crystal  symmetry  case  measured  method  result
VO2(B)  C2/m  -  -  r2SCAN+U  capacity on filling it with Li 79 mAh/g
Mn-Ni-Ga compound MnNi3Ga  C2/m  -  -  r2SCAN  shear modulus 73 GPa; Young's modulus 193 GPa
Pd-Sn compound Pd5Sn2  Ibam  -  -  r2SCAN  net moment 0.0 μB per atom
Mg2Sn2(SO4)5(SeO4)  P1  -  -  r2SCANh  computed band gap 4.8 eV
Cu24CoSn4W3S32  I-42m  -  -  r2SCAN  bulk modulus 79 GPa
sodium calcium palladium silicide NaCaPd2Si  C2  -  -  r2SCAN  energy of formation -0.6 eV per atom
Gd2O3  Ia-3  -  band gap = 5.3 eV (approximate)  HSE06  computed band gap 5.2 eV
lithium cadmium titanium oxide Li2CdTiO4  I-4m2  -  -  r2SCAN  energy of formation -2.3 eV per atom
Y-Pt compound Y2Pt  Pnma  -  -  r2SCAN  net moment 0.0 μB per atom
Be2PbSnP4  I-4  (001) surface  -  r2SCAN  surface energy 0.8 J/m²
Y6C2N  C2/m  -  -  r2SCAN+D4  barrier to sliding 6.18 meV/Å²; barrier to sliding, at the harder gap if there are two 6.18 meV/Å²
Pb  Fm-3m  (111) surface  Pb (fcc, Fm-3m): mean surface energy = 0.61 J/m² (best value, extrapolated to 0 K)  r2SCAN  surface energy 0.3 J/m²
iron indium aluminum antimonide FeIn3Al8Sb12  P1  (2 3 1) surface  -  r2SCAN+rVV10  surface energy 0.7 J/m²
RbSbTe2 (10-11)  R-3m  -  -  r2SCAN+rVV10  surface energy 0.3 J/m²
SrCu2O3  Cmmm  -  -  r2SCAN  shear modulus 52 GPa; Young's modulus 135 GPa
Sn3GeO8  Immm  indium interstitial (In_i)  -  r2SCAN, against HSE06's band edges  defect's deepest level, from the nearer band edge 0.39 eV